Formula  Space group  Case  Theory  Result
Nb2TaV2Al  C2/m  -  PET-MAD-S 1.6 (machine-learned potential)  mean atomic volume 16.5 Å3/atom
MnNi$_{2}$  I4$_{1}$/amd, #141  (0 0 1) facet, 5.4 Å thick film  GGA-PBEsol  average nearest-neighbor distance ⟨d$_{NN}$⟩ 2.446 Å; slab thickness between the outermost nuclei 3.571 Å; shortest nearest-neighbor distance 2.429 Å